We ran DFT (r2SCAN) on cleavage fracture on (01-12) planes in SiC (carborundum) in P6$_{3}$mc, No. 186 (4H polytype, a corrugated cut whose sides interlock by 0.10 Å, with C outermost on one side and Si on the other) and found that its bonds cut per unit area of the cleavage plane is 17.1 per nm² and its constrained (uniaxial-strain) modulus M normal to the plane is 485 GPa.
When cleavage fracture on (110) planes in SnO$_{2}$ (tin(IV) oxide) in P4$_{2}$/mnm, No. 136 (rutile-type structure, cut between atomic planes 0.75 Å apart, with O outermost on both sides) is calculated with DFT (r2SCAN), the bonds cut per unit area of the cleavage plane is 9.3 per nm² and the constrained (uniaxial-strain) modulus M normal to the plane is 417 GPa.